{"compound": "ScIn3O6", "space_group": "P-6m2", "method": "hybrid DFT (HSE06)", "formation enthalpy [eV/atom]": -2.11}
{"compound": "B8P3As4Sb", "space_group": "Pm", "method": "DFT (r2SCAN)", "formation enthalpy [eV/atom]": -0.14}